polar orthorhombic (Pca21) HfO₂ with La on 6.25% of the cation sites and Nb on 6.25% of the cation sites, clamped to the polar phase's (001) plane at 0% biaxial strain, in its own lowest orientation, one quasi-random Hf28La2Nb2O64 cell by PBEsol (remark: not checked against measurements) → calculated band gap (counting any defect levels) 3.08 eV
polar orthorhombic (Pca21) Hf0.5Zr0.5O2 with La on 3.12% of the cation sites, Gd on 3.12% of the cation sites and compensating vacancies on 1.56% of the O sites, stress-free, one quasi-random Hf15Zr15LaGdO63 cell by HSE06 on r2SCAN+rVV10 geometries (remark: not checked against measurements; 4f levels left out) → calculated band gap (counting any defect levels) 4.93 eV
parallel bilayer of H-WTe2 on PtS2 in AbC AbA stacking, sites lettered from the bottom, anions in capitals, strained to a common lattice by r2SCAN+rVV10 (remark: not checked against measurements) → calculated band gap 0.56 eV
wurtzite BeO alloyed with Zn at 16.7% of the cation sites, stress-free, one quasi-random Be40Zn8O48 cell, uniform polarization reversal through the layered hexagonal structure by HSE06 on r2SCAN+rVV10 geometries → calculated band gap (at the transition state) 5.96 eV
Sr₅Ti₄O₁₃ in the Ruddlesden-Popper structure with 4 substitutional Ca on the Sr sublattice per 2-formula-unit cell, lowest arrangement found, stress-free, space group C2221 by PBEsol (remark: not checked against measurements) → calculated band gap 1.89 eV
bilayer of BiTeCl (Cl-Bi-Te from the bottom) on BiTeCl (Te-Bi-Cl from the bottom) in AbC AcB stacking, sites lettered from the bottom, anions in capitals by HSE06 on r2SCAN+rVV10 geometries (remark: not checked against measurements) → calculated band gap 2.35 eV
1L CuGaP₂Se₆ (CuInP₂S₆ prototype), relaxed from a polar start, dipole pointing up by HSE06 on r2SCAN+rVV10 geometries (remark: not checked against measurements; another form is lower than the polar one) → calculated band gap 1.89 eV
an antiparallel bilayer of CdI2-type ZnBr2 on GaSe in AbbA CbA stacking, sites lettered from the bottom, anions in capitals, strained to a common lattice by r2SCAN+rVV10 (remark: not checked against measurements) → calculated band gap 2.44 eV
wurtzite ZnO alloyed with Co at 16.7% of the cation sites, stress-free, one quasi-random Zn40Co8O48 cell, lowest unconstrained path found for polarization reversal in 48 formula units by r2SCAN+rVV10 (remark: a structure has almost no gap, so the k-mesh may be too coarse) → calculated band gap (at the transition state) 0.01 eV
Pca2₁ ZrO₂ with 6.25% La on cation sites and 3.12% H on anion sites, stress-free, one quasi-random Zr30La2O62H2 cell by HSE06 on r2SCAN+rVV10 geometries (remark: not checked against measurements) → calculated band gap (counting any defect levels) 5.35 eV
Pca2₁ Hf₀.₅Zr₀.₅O₂ with an uncompensated oxygen-vacancy concentration of 3.12% of the O sublattice, (111) film at +2% biaxial strain, one quasi-random Hf16Zr16O62 cell, uniform polarization reversal with the polar and spacer layers swapping roles by HSE06 on r2SCAN+rVV10 geometries (remark: another path to the same state is lower) → calculated band gap (at the transition state) 2.02 eV
wurtzite AlN with substitutional Mg on 18.8% of cations, charge-compensated by N vacancies on 6.25% of the N sublattice, stress-free, one quasi-random Al39Mg9N45 cell, uniform polarization reversal through the layered hexagonal structure by HSE06 on r2SCAN+rVV10 geometries → calculated band gap (at the transition state) 1.33 eV